First-principles data

Q: What does TASK give for trigonal CdZn2Se2Te [P3m1, trigonal]?
A: The mean electron effective mass is 0.16 electron masses.

Q: What does hybrid DFT (HSE06) give for rhombohedral Ga4Al3N7 [R3m, rhombohedral]?
A: The mean electron effective mass is 0.35 electron masses.

Task: estimate the hybrid DFT (HSE06) result for cubic MgMo5Te8 [F-43m, cubic].
Answer: mean electron effective mass 1.35 electron masses

Q: What does AM05 give for orthorhombic YSc3In2N6 [Amm2, orthorhombic] ((001) plane strained biaxially by -3.6%) (remark: doubtful)?
A: The mean electron effective mass is 0.31 electron masses.